Crystal  Symmetry  System  Functional  Remark  Result
Ge (germanium)  -  -  r2SCAN  -  highest phonon frequency at q = 0 for the cell used in the calculation 296.2 cm^-1
PdCo  Pmmm  (110) slab, d_slab = 4.2 Å  PBEsol  -  E_surf 1.88 J m⁻²
CsRbPb2Cl3IBr2  Pmm2  -  PBE  -  effective mass of electrons 0.24 m0
WTaSi4  Cmmm  -  PBEsol  -  density of states N(E) averaged over approximately EF ± 0.2 eV 0.234 states/eV per atom
Pb3S2Se  P-1  P_S (site 3 of 3), substitution level 1/12  r2SCAN  doubtful  substitution energy E_sub 1.88 eV
ZrHfGe2O8  C2  neutral F_i, 24-atom simulation cell  PBEsol  doubtful: it relaxed to a cell whose proportions differ from the given one's by over 8%  calculated widest DOS gap near the Fermi level EF 3.522 eV; calculated E_LUMO − E_HOMO 0.289 eV
NbTa2P3  P-62m  -  PET-OMat-S (machine-learned potential)  -  C44 187.6 GPa; Poisson's ratio from the Hill-averaged bulk and shear moduli 0.240; speed of sound (longitudinal, polycrystalline) 6.181 km/s; shear sound speed (polycrystalline) 3.615 km/s; Debye temperature from elastic wave velocities 473.3 K
ε-tantalum nitride  P-62m  (10-10) slab, d_slab = 7.5 Å  PBE  -  density of states N(E) averaged over approximately EF ± 0.2 eV 0.368 states/eV per atom